Simulation summary

SevenNet-l3i5 (machine-learned potential) run on trigonal ScInGa₂O₆ in P3̄m1 finished: bulk modulus B = 171 GPa